Computed values

Calculations on the (Sc(Ga) + F(i)) complex in GaN (charge 0, spin 1/2, about Cs symmetry, nucleus: F with 1 Sc at 1.94 Å and 1 N at 2.17 Å, part of the defect, 2.17 Å from the atom with the most spin) with DD-PBE0 on HSE06 geometries (remark: this charge is never the stable one) yield an isotropic ¹⁹F hyperfine coupling constant of 301 MHz, an anisotropic ¹⁹F hyperfine constant b (A∥ = a + 2b) of 152 MHz and a Voronoi spin population of the atom of 0.077 electrons.

Calculations on Be on Si's site next to F on C's site in 4H-SiC (P63mc) (4H polytype, charge 0, spin 1/2, on the hexagonal site of Si and the quasi-cubic site of C, about C1 symmetry, nucleus: F with 2 Si at 1.85 Å, part of the defect, 2.58 Å from the atom with the most spin) with r²SCAN on HSE06 geometries (remark: this charge is never the stable one; in a test radical the isotropic part was over 25% off the all-electron value) yield an isotropic ¹⁹F hyperfine coupling constant of 1424 MHz and an anisotropic ¹⁹F hyperfine constant b (A∥ = a + 2b) of 60.8 MHz.

Calculations on the (F(O) + Ga(Mg)) complex in MgO (charge +1, spin 1/2, about C4v symmetry, nucleus: F with 5 Mg at 1.95 to 2.21 Å, part of the defect, 2.55 Å from the atom with the most spin) with r²SCAN on HSE06 geometries (remark: this charge is never the stable one; in a test radical the isotropic part was over 25% off the all-electron value) yield an isotropic ¹⁹F hyperfine coupling constant of 1004 MHz and an anisotropic ¹⁹F hyperfine constant b (A∥ = a + 2b) of 77.4 MHz.

Calculations on F on O's site next to Si on La's site in hexagonal La2O3 (P-3m1) (charge +1, spin 1/2, on the O site with 6 La at a mean 2.73 Å, about C1 symmetry, nucleus: F with 5 La at 2.55 to 2.89 Å, part of the defect, 2.73 Å from the atom with the most spin) with HSE06 (remark: this charge is never the stable one; the cell is far too small for this state; in a test radical the isotropic part was over 25% off the all-electron value) yield an isotropic ¹⁹F hyperfine coupling constant of 2.35 MHz and an anisotropic ¹⁹F hyperfine constant b (A∥ = a + 2b) of -0.43 MHz.